rhombohedral AuNi₃Sb₈ (space group R3̄), neutral point defect Sb_Ni, vs. pure elements, 48 atoms/cell
functional: BEEF-vdW
remark: doubtful: it includes the strain energy of another functional's geometry
defect formation energy: 2.10 eV

(001) orthorhombic NiCo₄ surface (space group Immm), 18.3 Å thick film
functional: PET-OMat-S (machine-learned potential)
surface energy: 2.55 J m-2

tetragonal FeMnTa₂ (space group P4/mmm)
functional: MACE-MPA-0 (machine-learned potential)
remark: without LO-TO splitting
top zone-centre optical mode: 255 1/cm

(110) cubic GaCoRhNb surface (space group F4̄3m), 6.4 Å thick film
functional: HSE
DOS near E_F (about ±0.2 eV): 0.311 states/eV per atom
DOS spin polarization near E_F: -5.37 %
largest local spin magnetic moment μ_spin: 1.788 Bohr magnetons

tetragonal AgIrBa₂C (space group P4/mmm), neutral point defect V_C, vs. pure elements, 30 atoms/cell
functional: HSE
remark: doubtful: it includes the strain energy of another functional's geometry
defect formation energy: 1.01 eV

ScAl2Si2 (space group P-3m1), (0001) surface, 12.3 Å film
functional: rev-vdW-DF2
electron work function: 4.21 eV

(100) monoclinic Al₂S₃ surface (space group C2/m), 14.9 Å thick film
functional: GGA-PBEsol
surface energy: 0.27 J m-2

tetragonal Al₂ZnY₃ (space group P4/mmm)
functional: WC
DOS near E_F (about ±0.4 eV): 0.598 states/eV per atom

tetragonal Pt₃LaB (space group P4mm), point defect Au_Pt (9-fold site), 5.56% Au substitution
functional: HSE
DOS near E_F (about ±0.4 eV): 0.205 states/eV per atom

infinite-layer SrCuO2 (space group P4/mmm), Ge substituting for Cu, 1 in 8
functional: vdW-DF3-opt1
DOS near E_F (about ±0.4 eV): 0.142 states/eV per atom

tetragonal Sn₃Pt₁₂Ti (space group P4/mmm), point defect In_Sn (site 1 of 2), sublattice concentration 1/6
functional: GGA-PBEsol
DOS near E_F (about ±0.4 eV): 0.381 states/eV per atom

Mg2Rh2Si (space group P4/mbm), (100) surface, 9.1 Å film
functional: DFT-LDA
remark: doubtful: it includes the strain energy of another functional's geometry
surface energy: 2.08 J m-2

(100) tetragonal UCs₂O₄ surface (space group I4/mmm), 8.7 Å thick film
functional: r2SCAN+D3(BJ)-ATM
surface energy: 0.60 J m-2

cubic CrNb (space group Pm3̄m), neutral point defect V_Cr, 32 atoms/cell
functional: r2SCAN+rVV10
DOS near E_F (about ±0.4 eV): 1.035 states/eV per atom

rhombohedral Ni₄SrO₈ (space group R3̄m), point defect Ge_O (site 2 of 2), sublattice concentration 1/16
functional: HSE
remark: doubtful: the moment doesn't fit the electron count, so bands are partly filled on this k-mesh
calculated ε(lowest unoccupied) − ε(highest occupied): 0.000 eV
total spin magnetic moment of the cell: 5 Bohr magnetons
largest local spin magnetic moment μ_spin: 1.442 Bohr magnetons

(100) tetragonal InAg₃Ca surface (space group I4mm), 6.2 Å thick film
functional: HSE
calculated band gap: 0.00 eV

tetragonal Ti₂ZrN₃ (space group I4/mmm), neutral point defect V_Zr, 30 atoms/cell
functional: r²SCAN
DOS near E_F (about ±0.4 eV): 0.331 states/eV per atom

trigonal GaInPSb (space group P3m1), point defect Te_Sb, sublattice concentration 1/9
functional: HSE
remark: doubtful
energy of substitution: 0.55 eV

orthorhombic Pd₅Co₄Fe (space group Pmmm)
functional: GGA-PBEsol
volume: 12.8 Å³/atom

orthorhombic Ge₂TiSiO₈ (space group Pmmm)
functional: LAK
electron effective mass: 1.03 m_0

monoclinic ordered Ba₀.₈₇₅Ca₀.₁₂₅Pb₂ (space group Pm)
functional: PET-MAD-S 1.6 (machine-learned potential)
volume: 37.4 Å³/atom

Co2Ni3 (space group I4/mmm), (101) surface, 9.7 Å film
functional: GGA-PBEsol
electron work function: 4.59 eV

ZrIr2Si (space group Cmcm), (001) surface, 3.4 Å film
functional: GGA-PBEsol
DOS near E_F (about ±0.2 eV): 1.578 states/eV per atom

(101̄0) hexagonal AlNiYb surface (space group P6̄2m), 22.8 Å thick film
functional: BEEF-vdW
electron work function: 3.05 eV

monoclinic Ag₂Ca₃Ge₄ (space group C2/m)
functional: GGA-PBEsol
wavenumber of the lowest-lying optical phonon at the Brillouin zone centre (negative if imaginary): 36.70 1/cm

tetragonal Cd₃BeS₄ (space group I4̄2m)
functional: HSE
calculated band gap: 2.70 eV

Zn2SiO4 (space group I-42d), Cr substituting for Zn, 1 in 12
functional: r²SCAN
total spin magnetic moment of the cell: 4 Bohr magnetons
largest local spin magnetic moment μ_spin: 3.229 Bohr magnetons

cubic GaCoRhFe (space group F4̄3m), point defect Sn_Ga, sublattice concentration 1/8
functional: GGA-PBEsol
remark: doubtful: the average over energy may be far from the value at the Fermi level itself, and can even change the other way
DOS near E_F (about ±0.4 eV): 0.909 states/eV per atom
DOS spin polarization near E_F: -57.11 %

(010) orthorhombic AlGa₂Mn₃ surface (space group Cmmm), 11.4 Å thick film
functional: HSE
calculated band gap: 0.00 eV

(100) monoclinic Sc₄GeO₈ surface (space group C2/m), 10.1 Å thick film
functional: HSEsol
E_vac − E_VBM: 9.39 eV

(001) orthorhombic Al₂IrSc surface (space group Cmcm), 3.5 Å thick film
functional: DFT-LDA
electron work function: 3.58 eV

triclinic Ir₄SeO₇ (space group P1), pair in the far arrangement
functional: HSE
DOS near E_F (about ±0.4 eV): 0.368 states/eV per atom